* polar orthorhombic Hf0.5Zr0.5O2 (space group 29) with a cation-site Ce fraction of 6.25%, (001) thin film, in-plane biaxial strain 0%, one Hf15Zr15Ce2O64 quasirandom supercell, homogeneous ferroelectric switching along the polar/spacer layer-exchange path: r2SCAN+rVV10 mean travel of the anions relative to the cations 0.558 Å, effective charge of an anion over its travel -1.95 e
* non-crystalline InGaZnO4 formed by cooling at 270 kelvin per picosecond, Zn atom (bonded to 4 O at 1.86 to 2.15 Å), non-defective cell, melt-quench realization 2: r2SCAN with semicore states (remark: such values missed their lab check; a learned potential made the glass) quadrupole coupling C_Q of ⁶⁷Zn 31.4 MHz